[DFT (r2SCAN)] Ni₃Au (I4/mmm), Li at the Ni position (site 1 of 2), 6.67% Li-doped: density of electronic states g(E) within roughly 0.4 eV on either side of the Fermi level = 1.074 states/eV per atom, electron spin polarization in an energy window around EF = -70.12 %, maximum atom-resolved spin moment = 0.654 Bohr magnetons